Mg replacing Ga, with added H, close to the interface of the a-SiO2/a-InGaZnO4 heterostructure, model no. 2, a-InGaZnO4 side of interface 1, d = 3.9 Å / r2SCAN (remark: one site in one model; shallow levels aren't counted) / stable charge state at the a-InGaZnO4 VBM 2 e / defect charge state with the Fermi level at the conduction band edge of amorphous InGaZnO4 0.00 e